Computed values

According to PBEsol, the (0 0 1) facet of Ba1 Ir2 in P4_332 (10.0 Å thick layer) has a density of states within about 0.2 eV of the Fermi level of 0.688 states/eV per atom. At the HSE06 level, Pt at the Au position in Al1 Au2 Ti1 in Fm-3m (1/16 substitution) shows a substitution energy of -1.4 eV. At the WC level, the (1 1 0) facet of Au1 Sn1 in P4/mmm (14.6 Å thick layer) (remark: doubtful: it includes the strain energy of another functional's geometry) shows a surface energy of 0.5 J/m². At the HSE06 level, a (11-20) thin film of Bi1 O3 Sr1 (with a thickness of about 12 Å, orientation given in the ordered crystal's own axes) shows a calculated smallest direct gap of 2.225 eV. According to PBEsol+DMFT, the (11-20) facet of Au1 Mn2 N1 in R-3m (8.6 Å thick layer) has a calculated band gap of 0.0 eV. At the rev-vdW-DF2 level, Pd8 S1 Te1 in P-4 shows a calculated band gap of 0.0 eV. At the EAM (force field) level, Ag1 Cu10 Pt1 in I4/mmm shows a volume of 13 Å³ per atom. At the r2SCAN level, a neutral Sc vacancy in Ca1 Cu2 Ge2 Sc1 in P-3m1 (supercell of 24 atoms) shows a mean outward shift of the defect site's first shell of neighbours of -0.076 Å and a largest shift of a host atom of 0.112 Å. At the HISS level, a freestanding sheet of Ba1 Bi2 F12 in P-1 (1-layer) shows an electron effective mass of 1.25 electron masses. According to PBEsol, the (010) surface of KAsF6 in C2/m (3.8 Å film) has an ionization energy of 9.3 eV. According to r2SCAN, Cl2 Hg1 O2 Pb2 in C2/m has a volume of 22 Å³ per atom. According to HISS, a freestanding sheet of Mo2 S6 Ta1 in Cm (1-layer) has a calculated band gap of 0.0 eV. According to PET-OMat-S (machine-learned potential), the (10-10) facet of Au1 Mg4 Pd1 Pt2 in R-3m (6.5 Å thick layer) has a surface energy of 1.2 J/m². At the LDA level, Co2 Ni2 Ta1 Zr1 in Imm2 (remark: doubtful: the average over energy may be far from the value at the Fermi level itself, and can even change the other way) shows a density of states within about 0.4 eV of the Fermi level of 1.190 states/eV per atom. According to TM, a (100) film of IrB (about 8 Å thick, with Rh for the outermost Ir) has a calculated band gap of 0.0 eV. At the r2SCAN level, the (1 1 0) facet of Co4 Ga1 Sc5 in P4/mmm (8.8 Å thick layer) shows a magnetic moment of 0.2 μB per atom.